{"compound": "81SiO2–19Al2O3 glass (mol%)", "method": "r2SCAN", "remark": "a learned potential made the glass", "computed E_gap (incl. tail states) [eV]": 4.755}